Simulation summary

Zr2Rh [Fddd] by r2SCAN -> density 7.97 g/cm³, energy above competing phases 8 meV/atom, cohesive energy 6.19 eV/atom, states at Fermi level 1.09 per eV per atom